DFT results

compound; space group; case; theory; result
Ca₂Na₂O₁₀Ta₃; I4/mmm; -; r2SCAN; bulk elastic modulus 132 GPa
Co₃Ni₂; R3̄m; (011̄2) slab; r2SCAN; specific surface energy 2.49 J/m^2